| formula | space group | case | method | remark | transverse speed of sound in a polycrystal [km/s] | elastic Debye temperature [K] |
|---|---|---|---|---|---|---|
| Ga₃P₂As | #31 | - | DFT-r2SCAN | - | 3.461 | 413.4 |
| HfTi₂Fe₂OsAl₆ | #8 | - | DFT-PBEsol | - | 2.869 | 397.9 |
| CaHg₃F₈ (calcium mercury fluoride) | #221 | - | PET-MAD-S 1.6 (machine-learned potential) | - | 1.799 | 250.5 |
| CsTlAg2Br3Cl | P1 | - | DFT-PBEsol | - | 0.870 | 90.26 |
| BeSnPAs | #24 | - | DFT-r2SCAN | - | 3.311 | 395.1 |
| ordered HfSi₀.₅Ge₀.₅ | #31 | - | PET-MAD-S 1.6 (machine-learned potential) | - | 2.616 | 333.9 |
| CdBeSe₂ (cadmium beryllium selenide) | #8 | - | DFT-PBEsol | - | 2.288 | 272.3 |
| ordered Sc₀.₅In₀.₅N | #51 | - | DFT-PBEsol | - | 3.235 | 449.9 |
| Li₄Ba₃SrP₄ (lithium barium strontium phosphide) | #12 | - | PET-OMAD-S (machine-learned potential) | - | 2.808 | 320.0 |
| Cd5ZnS4Te2 | Cm | - | DFT-PBEsol | - | 1.812 | 203.3 |
| YAsO3 | R3m | - | DFT (LDA) | - | 2.289 | 302.1 |
| Ge2SnTe3S | Cm | - | DFT-r2SCAN | - | 1.437 | 155.2 |
| Ba2Au2Ag2Sn3Ge | C2 | - | DFT-r2SCAN | - | 1.829 | 205.8 |
| Ni2In-type calcium dihydride | #194 | P63/mmc starting geometry | DFT-PBEsol | - | 4.101 | 612.8 |
| Pt-Ag-Au compound Pt₂AgAu₅ | #139 | - | EAM (force field) | - | 1.350 | 179.6 |
| BaCaCO3F2 | P63/mmc | - | DFT-PBEsol | - | 2.836 | 397.5 |
| Co3Al2 | R-3m | - | DFT-PBEsol | - | 2.769 | 401.5 |
| SnSi4O9 | C2 | - | DFT-PBEsol | - | 4.038 | 600.0 |
| Sr-Eu-Ca-Mg compound Sr₂EuCaMg₂ | #139 | - | DFT-PBEsol | not the ground state | 1.928 | 190.8 |
| K₆Au₂SeS₃ | #146 | - | DFT-PBEsol | - | 1.615 | 170.0 |
| FrRb₂I₂Br | #8 | - | PET-MAD-S 1.6 (machine-learned potential) | - | 1.121 | 99.93 |
| CuZn₃Te₄ (copper zinc telluride) | #215 | - | DFT-r2SCAN | - | 1.725 | 191.2 |
| Pt-Ag-Au compound Pt₂Ag₃Au₃ | #69 | - | DFT-PBEsol | - | 1.528 | 203.2 |
| BaCaPdO4 | P2/m | - | DFT (LDA) | - | 3.001 | 397.8 |